Computed values

AgLiH2F4 [P2/m]
functional: HSE06@PBE
computed band gap: 4.5 eV

MoTaN2 [P-6], Nb_Ta defect (6-fold site), 16.7% Nb-doped
functional: PBEsol
density of states within about 0.4 eV of the Fermi level: 0.494 states/eV per atom